Calculated properties

ordered Cd0.5Hg0.5Se (space group P-4m2, tetragonal), -4.5% biaxial strain in the (001) plane
functional: GGA-PBE
strain along the (001) plane normal: 6.200 %

CoNiSi4 (space group P4/nmm, tetragonal), +3.6% shear strain between [001] and [100]
functional: GFN1-xTB (tight binding)
E_strain: 1.642 meV atom⁻¹
shearing stress: 1.146 GPa

Sn3PbO4, sheet
functional: optB86b-vdW
remark: doubtful
E_vac − E_VBM: 5.58 eV

NbCoNiAl (space group P4mm, tetragonal)
functional: GGA-PBE
magnetic moment per atom: 0.02 μ_B/atom